Computed values

PbCd2Se3 (space group P3m1)
functional: N12
average volume per atom: 31.7 Å^3/atom

RhZnTi4 (space group P4/nmm), under uniaxial strain of -1.5% in the [110] direction
functional: DFT (PBEsol)
density of states within about 0.4 eV of the Fermi energy: 0.728 states/eV per atom
ΔE vs. the undeformed cell: 1.839 meV atom⁻¹
σ (uniaxial, tension positive): -2.216 GPa

B6P5As (space group Cm), +2.25% shear strain between [001] and [010]
functional: PBEsol+D3(BJ)
computed direct band gap: 1.387 eV

Pb2Hg2Se3Te (space group P3m1)
functional: r2SCAN meta-GGA
remark: doubtful: the gap is so narrow that the bands may be crossed or inverted
computed direct band gap: 0.135 eV

Sn3Ti3Sc2Zr (space group Amm2)
functional: PET-MAD-S 1.6 (machine-learned potential)
remark: doubtful: it relaxed to a cell whose proportions differ from the given one's by over 8%; without LO-TO splitting
highest Γ-point phonon frequency: 282 1/cm

Rb2LiNiF6 (space group Fm-3m), spins ferromagnetic
functional: r2SCAN-L
net magnetization: 0.10 μB per atom

NbTiCr2N4 (space group P2/m), magnetic moments in a 120° spiral
functional: HSE06 hybrid DFT
computed band gap: 0.00 eV

PtRu4 (space group Immm)
functional: PET-OMat-S (machine-learned potential)
remark: without LO-TO splitting
highest Γ-point phonon frequency: 219 1/cm

BiTiSc2O6 (space group R3)
functional: r2SCAN meta-GGA
average volume per atom: 12.6 Å^3/atom

layered perovskite MoSr2O4, +3.6% [110]/[001] shear strain
functional: DFT-LDA
density of states within about 0.2 eV of the Fermi energy: 0.366 states/eV per atom

Fe8Zr2SiGe3 (space group Amm2), magnetic ordering: ferromagnetic
functional: r2SCAN meta-GGA
average volume per atom: 14.0 Å^3/atom

Fe2Co2Sn (space group R-3m)
functional: PET-OMat-S (machine-learned potential)
elastic stiffness c44: 56.79 GPa
Voigt-Reuss-Hill Poisson ratio ν_VRH: 0.328
longitudinal acoustic velocity (polycrystalline average): 5.108 km/s
polycrystalline transverse sound velocity: 2.587 km/s
Debye temperature from elastic constants: 366.1 K

PdSn (space group Pnma), -0.8% uniaxial strain along [010]
functional: WC
density of states within about 0.2 eV of the Fermi energy: 0.248 states/eV per atom

Be2Sn2P3Bi (space group C2)
functional: r2SCAN meta-GGA
computed band gap: 0.34 eV

Ni6HfGe6 (space group P6/mmm), under biaxial strain of -0.75% in the (0001) plane
functional: HSE12s+SOC
density of states within about 0.4 eV of the Fermi energy: 0.402 states/eV per atom

AgGaBa2O4 (space group P4/mmm), in the Ba2ScAgO4 lattice
functional: HSE06 hybrid DFT
average nearest-neighbor distance: 2.233 angstrom
Ga-site bond length averaged over the 6 nearest neighbours: 2.091 angstrom